rock-salt VN (Fm-3m) by r2SCAN+rVV10 -> ρ 6.09 g/cm³, energy relative to the most stable decomposition products 141 meV per atom, E_coh 6.16 eV/atom, DOS at EF 0.79 per eV per atom [experiment: density = 6.13 g/cm³ (face-centred cubic), cohesive energy = 6.24 eV per atom (cubic, atomization enthalpy at 298 K, thermochemical cycle)]
4H-Ge by r2SCAN+rVV10 -> ρ 5.34 g/cm³, energy relative to the most stable decomposition products 8 meV per atom, E_coh 4.05 eV/atom [experiment: Ge (cubic, Fd-3m): density = 5.323 g/cm³ (298 K); Ge (diamond structure, Fd-3m): cohesive energy = 372 kJ/mol]
clinocervantite (O2Sb) by DFT (r2SCAN) -> ρ 6.61 g/cm³, energy relative to the most stable decomposition products -85 meV per atom, E_coh 4.24 eV/atom [experiment: O2Sb (phase not stated): density = 6.64 g/cm³ (artificial, from specific gravity), cohesive energy = 4.1853 eV per atom (0 K)]
monoclinic BrOSrTl (P2_1/m, no. 11) by r2SCAN+rVV10 -> ρ 5.72 g/cm³, energy relative to the most stable decomposition products 76 meV per atom, E_coh 4.06 eV/atom